Computed values

## a-Al₂O₃ slab with 7.2 surface OH per nm², MoO2Cl2 adsorbed on a full inhibitor layer of bis(dimethylamino)dimethylsilane (bound by SiMe2(NMe2)2 + H* → SiC4H12N* + C2H7N; 1.8 per nm²), less one molecule per cell,, 1.11 nm² cell
HSE06-D3(BJ)//r²SCAN+rVV10 results
remark: not checked against measurements; includes a rearrangement of the surface; one patch of a glass that a learned potential made; the slab has a lower form
energy change on adsorption of the intact molecule (negative if bound): -1.54 eV

## tetragonal (P42/nmc) Hf0.5Zr0.5O2 with Lu on 12.5% of the cation sites and compensating vacancies on 3.12% of the O sites, stress-free, one quasi-random Hf14Zr14Lu4O62 cell
r2SCAN meta-GGA results
remark: the same calculation in r2SCAN+rVV10 missed its lab check
mean static dielectric constant at fixed strain: 32.6
lowest principal static dielectric constant at constant strain: 25.2
ε2^S (static, ε1^S ≤ ε2^S ≤ ε3^S, principal values): 35.2
maximum principal value of the clamped static dielectric tensor (constant strain): 37.5

## OH-terminated α-cristobalite SiO₂(101) bearing 4.9 single Si–OH groups per square nanometer, surface O atom (bonded to Si, and to Ta of the adsorbate; 0.3 Å below the adsorbate-free surface's top heavy atom) beside the adsorbed product of the step O-TaCl4* + H2O → O-TaCl3(OH)* + HCl (earlier: TaCl5 binds at O-H and loses Cl as HCl), coverage 0.61 per nm²
r²SCAN ΔSCF on r²SCAN+rVV10 geometries results
remark: its lab check passed, but had no case like this; the product may have lower forms
O 1s XPS peak position on a binding-energy scale zeroed at the adsorbate-free surface's vacuum level and calibrated with one measured line: 537.71 eV
binding energy offset of the oxygen 1s photoemission peak from the substrate's own peak: -0.26 eV
initial-state O 1s chemical shift referenced to the substrate signal: 0.68 eV
final-state term of ΔEB(O 1s) relative to the substrate peak: -0.94 eV

## polar orthorhombic (Pca21) ZrO2 with Ba on 3.12% of the cation sites and compensating vacancies on 1.56% of the O sites, (001) film at -1% biaxial strain, one quasi-random Zr31BaO63 cell
r2SCAN meta-GGA results
remark: not checked against measurements
lattice parameter a: 5.255 angstrom
lattice constant b: 5.024 angstrom
unit-cell edge c: 5.157 angstrom

## loss of one H atom from adsorbed CH₂CHCHC to the N/Ti-terminated TiN(100) surface, leaving CHCHCHC* and H*
harmonic transition-state theory on r²SCAN+rVV10//rev-vdW-DF2 results
remark: the same calculation in rev-vdW-DF2 missed its lab check on barriers
base-10 logarithm of the forward reaction rate constant in s⁻¹ at 200 °C: 0.1
base-10 logarithm of the forward reaction rate constant in s⁻¹ at 300 °C: 2.3
base-10 logarithm of the forward reaction rate constant in s⁻¹ at 400 °C: 3.8
log10 of the backward rate constant in site⁻¹ s⁻¹ at 300 °C and unit coverages: 8.6

## PtAl [P213], free-standing 1.03 nm thick (110) film, 18 atomic layers, both faces Al-terminated and cut 0.65 Å above the next Al/Pt layer
RPBE on rescaled r²SCAN geometries results
remark: this method missed its lab check on elements' work functions
work function: 4.50 eV

## ZrN (zirconium nitride) [Fm3̄m], vacancy-mediated migration of lithium, on Zr's site, paired with a vacancy of Zr
RPBE on r²SCAN geometries results
remark: not checked against measurements
solute–vacancy binding enthalpy at 0 K (positive when the pair is bound): 0.00 eV

## cubic Y2O3 [Ia-3], F on O's site next to a vacancy of O, charge +1
r2SCAN meta-GGA results
Y QTAIM charge (single atom, 3.8 Å from the defect centre, lower-valued of 2 site types there): 2.09 e
q_Bader(Y) for one atom 3.8 Å from the defect center (higher of 2 distinct values at this distance): 2.20 e
average partial charge from Bader analysis of 2 oxygen atoms 4.2 Å away from the defect center: -1.48 e
average partial charge from Bader analysis of 2 oxygen atoms 4.3 Å away from the defect center: -1.48 e
Bader charge of one O atom 5.1 Å from the defect center: -1.46 e
Bader charge of one O atom 5.9 Å from the defect center: -1.46 e

## WSi₂ (tungsten disilicide), (2 1 1̄)-oriented surface, C11b structure, unreconstructed, vicinal to (110), third lowest-energy edge termination in PBEsol at midway chemical potentials, whose least coordinated atom is W with 5 neighbours, with 1 fewer Si atom per period than the crystal and its terraces would have
LDA on rescaled PBEsol geometries results
remark: not checked against measurements
vacuum work function: 4.1 eV

## IrSi [Pnma], interstitial Ir
r2SCAN meta-GGA results
remark: this method missed its lab check on diffusion in compounds; the perfect crystal would probably distort at 0 K; a lower path may exist; the crystal distorts easily, so it may depend on the cell; may not be converged with the cell's size
activation energy for diffusion along a (formation + migration), stoichiometric crystal at 300 °C: 4.16 eV
Q∥c (formation plus migration), stoichiometric crystal at 300 °C: 4.16 eV

## MgO (magnesium oxide), interstitial carbon (Cᵢ) diffusion, path: the lowest for long-range travel, charge 0
r2SCAN meta-GGA results
remark: the supercell may bias an open shell's anisotropy; not checked against measurements
lowest principal value of the elastic dipole difference, saddle point minus orientation-averaged ground state (positive = expansive): -9.2 eV
middle eigenvalue of ΔP = P_saddle − ⟨P_ground state⟩, with ⟨ ⟩ the average over orientations (positive for lattice expansion): 1.4 eV
largest eigenvalue of ΔPij = Pij(saddle) − ⟨Pij(ground state)⟩ averaged over orientations (positive for lattice expansion): 10.4 eV

## tBuNH2 adsorbed on fluorinated monoclinic HfO2(-111), with 18.3 F per nm², coverage 0.76 per nm², intact
HSE06-D3//r²SCAN+rVV10 results
remark: not checked against measurements; the surface is metastable, as it has a lower form; a bond of the surface opens
adsorption energy (negative if bound): -1.54 eV

## amorphous In-Ga-Zn-O (In:Ga:Zn = 1:3:6), In atom (with a share of the trapped electrons; neighbours O at 2.16, 2.18, 2.24 and 2.43 Å; nearest metal Zn at 2.60 Å; 5.08 Å from the defect) at interstitial H (charge -1; as a hydroxyl; nearest metals Zn at 2.4 Å, Ga at 2.4 Å, Zn at 2.6 Å, Ga at 2.9 Å and Zn at 3.2 Å)
r2SCAN meta-GGA results
remark: such values missed their lab check, which had only other elements; a learned potential made the glass; it may ionize in a larger cell; metals trap two of the electrons, and in HSE06 such forms are almost never as stable as charge +1
¹¹⁵In nuclear quadrupole coupling constant (C_Q): -393 MHz
ηQ: 0.07

## self-trapped holes (a peroxide at charge +2) in amorphous In-Zn oxide (In:Zn = 2:1), on atoms within a few Å of an O site at the top of the valence band, originally bonded to Zn at 1.89 Å, Zn at 1.90 Å, Zn at 1.94 Å, Zn at 2.02 Å, Fermi level at the conduction band minimum, against the perfect film
DD-PBE0 results
remark: a learned potential made the glass; not checked against measurements, and a related check on crystals missed; one site in one model
formation energy of the defect in the +2 charge state: 2.80 eV

## oxygen vacancy in amorphous InGaZnO₄, mean over samples
DD-PBE0 results
remark: a learned potential made the glass; not checked against measurements
long-range migration barrier from the lowest-energy site, charge state +2: 1.45 eV

## reaction AlH2(iPr-amd)* → AlH2* + iPr-amd* on Al/Ni-terminated NiAl(110), iPr-amd: N,N'-diisopropylacetamidinate
RPBE//rev-vdW-DF2 results
remark: a much lower path may exist; further bonds break past the saddle
forward barrier Ea,fwd, referenced to the adsorbed reactant: 3.51 eV
transition-state level on the energy profile, with the gas-phase reactant as zero: 2.40 eV

## nitrided SiO₂/Si(110), Si dangling bond (backed by three Si, a centre of the Pb family) (charge -1; 0.6 Å into the Si from the interface; nearest its centre are Si at 0.0 Å, Si at 2.3 Å and Si at 2.4 Å) in a stack
PBEsol on HSE06 geometries results
remark: atoms' shifts narrowly missed their lab check; one small model of the interface
initial-state contribution to the defect-induced Si 2p binding-energy shift of an atom 0.0 Å from the defect's center: -1.03 eV
initial-state contribution to the defect-induced Si 2p binding-energy shift of an atom 2.3 Å from the defect's center: -0.53 eV
change in Si 2p binding energy on introducing the defect (initial-state model, 2-atom average at 2.4 Å from the defect centre): -0.49 eV
initial-state contribution to the defect-induced O 1s binding-energy shift of an atom 3.2 Å from the defect's center: -0.46 eV
initial-state contribution to the defect-induced O 1s binding-energy shift of an atom 3.4 Å from the defect's center: -0.48 eV
initial-state contribution to the defect-induced O 1s binding-energy shift of an atom 3.5 Å from the defect's center: -0.36 eV

## polar orthorhombic (Pca21) HfO2 with Y on 6.25% of the cation sites and compensating vacancies on 1.56% of the O sites, (111) film at +3% biaxial strain, one quasi-random Hf30Y2O63 cell
DFT-LDA results
remark: not checked against measurements
mean static dielectric constant at fixed strain: 26.6
εzz^S (static, z along the film normal): 24.7
one third of the trace of the optical dielectric tensor: 5.07
long-axis (a) static dielectric constant, strain-clamped: 21.2
static relative permittivity εr along the b axis at constant strain: 28.2
ε33^S (static, polar axis c): 30.5

## the aqueous cleavage of the Si-N bond of Si(NHSiH3)3-NH2 (a cluster model of silicon nitride) by OH⁻ with N(CH3)4⁺, 3 further explicit waters, etchant at 1 mol/L, its parts already together, associative path
r²SCAN-D4/SMD//B3LYP-D4 results
remark: this method missed its lab check; ωB97M-V's Si-N barriers are far below those from measured etch rates
Gibbs energy of activation at 25 °C taken as the largest increase from the reactants or any preceding minimum: 48.7 kJ mol⁻¹
log10 of the Eyring rate constant per bond (s⁻¹) at 25 °C and 1 M preassociated etchant: 4.3

## bare W(110) surface, bis(tert-butylimido)bis(dimethylamido)molybdenum adsorbed on a full inhibitor layer of 3-hexyne (bound by hexyne → C6H9* + ½ H2; 3.4 per nm²), less one molecule per cell,, 1.48 nm² cell, gas at 10 Pa
transition-state theory on r²SCAN+rVV10 results
remark: not checked against measurements; with estimated vibrations
log10 of the equilibrium fractional coverage by the intact molecule at 250 °C, ignoring reactions: -7.7

## reaction 3 Mo(PF3)6(g) + 2 SiH2I2(g) → Mo3Si(s) + SiI4(g) + 18 PF3(g) + 2 H2(g)
r²SCAN+rVV10//rev-vdW-DF2 results
remark: this method missed its lab check, putting depositions too far uphill
ΔEel for the reaction: 11.62 eV
Gibbs reaction energy at 200 °C, all gases at 1 bar each: -1.91 eV
Gibbs reaction energy at 300 °C, all gases at 1 bar each: -4.45 eV
Gibbs reaction energy at 400 °C, all gases at 1 bar each: -6.94 eV

## the gas-phase oxidative addition NiCl2 + H2 → NiH2Cl2
ωB97X-D3(BJ) results
Hirshfeld partial charge on the Ni atom of the first reactant: 0.41 e
length of the reacting H–H bond in the second reactant: 0.76 angstrom
Mayer bond index of the reacting H–H bond of the second reactant: 1.00

## reaction Ru(acac)3(g) + 15 SiHCl3(g) → RuSi(s) + 15/2 SiCl4(g) + 13/2 SiCl2(g) + 15/2 C2H2(g) + 7/2 H2(g) + 2 HCl(g) + 6 H2O(g), acac: acetylacetonate
RPBE//rev-vdW-DF2 results
remark: this method missed its lab check, putting depositions too far uphill
ΔEel for the reaction: 23.79 eV
Gibbs reaction energy at 200 °C, all gases at 1 bar each: 10.62 eV
Gibbs reaction energy at 300 °C, all gases at 1 bar each: 8.10 eV
Gibbs reaction energy at 400 °C, all gases at 1 bar each: 5.58 eV

## the gas-phase ligand exchange Al(CH3)2Cl + BH3 → AlH(CH3)2 + BH2Cl
collision-limit rate theory on PW6B95-D3(BJ)//ωB97X-D3(BJ) results
remark: not checked against measurements; no saddle was found, and the real rate may be far lower
base-10 logarithm of an upper limit to the limiting high-pressure rate constant k∞ in cm³ molecule⁻¹ s⁻¹ at 100 °C: -18.5
base-10 logarithm of an upper limit to the limiting high-pressure rate constant k∞ in cm³ molecule⁻¹ s⁻¹ at 200 °C: -16.4
base-10 logarithm of an upper limit to the limiting high-pressure rate constant k∞ in cm³ molecule⁻¹ s⁻¹ at 300 °C: -15.0
base-10 logarithm of an upper limit to the limiting high-pressure rate constant k∞ in cm³ molecule⁻¹ s⁻¹ at 400 °C: -14.0